First-principles data

Task: estimate the HSE06 result for Pd5PbSb [P4/mmm].
Answer: density of states within about 0.2 eV of the Fermi level 0.285 states/eV per atom

Q: What does HSE06 give for tetragonal Mo5WTiTa [I4mm, No. 107]?
A: The density of states within about 0.2 eV of the Fermi level is 0.446 states/eV per atom.

Task: estimate the TPSS result for rutile TaO2 [P42/mnm].
Answer: density of states within about 0.2 eV of the Fermi level 0.377 states/eV per atom

Q: What does HSE06 give for orthorhombic Re4V3Si [Pmmm, No. 47]?
A: The density of states within about 0.2 eV of the Fermi level is 0.305 states/eV per atom.

Task: estimate the LAK result for Ta2Co [I4/mcm] (+3% uniaxial strain along [110]) (remark: doubtful: the average over energy may be far from the value at the Fermi level itself, and can even change the other way).
Answer: density of states within about 0.2 eV of the Fermi level 0.840 states/eV per atom

Task: estimate the AM05 result for trigonal Zn2PtY3 [P-3m1, No. 164].
Answer: density of states within about 0.2 eV of the Fermi level 0.602 states/eV per atom

Task: estimate the r2SCAN result for monoclinic MoTi2Zr2C4 [Cm, No. 8] (-1.5% biaxial strain in the (001) plane).
Answer: density of states within about 0.2 eV of the Fermi level 0.420 states/eV per atom, energy relative to the unstrained cell 8.811 meV/atom and mean in-plane stress, positive in tension -7.582 GPa

Q: What does rev-vdW-DF2 give for hexagonal HfWS4 [P-6m2, No. 187] (on the lattice of WMoS4)?
A: The density of states within about 0.2 eV of the Fermi level is 0.167 states/eV per atom, the shear modulus (Hill average) is 23.32 GPa, the Young's modulus (Hill average) is 63.21 GPa, the elastic constant C11 is 207.0 GPa, the elastic constant C12 is 108.0 GPa and the elastic constant C13 is 22.00 GPa.